Task: estimate the PBEsol result for SrCuIn3 (space group I4mm).
Answer: elastic constant C33 79.42 GPa, elastic constant C44 31.43 GPa, Poisson's ratio (Hill average) 0.288, longitudinal speed of sound in a polycrystal 3.622 km/s, transverse speed of sound in a polycrystal 1.978 km/s and elastic Debye temperature 227.2 K

Task: estimate the PBEsol result for Cu2 Li1 Se4 Ta1 (space group #111).
Answer: electron effective mass 0.93 electron masses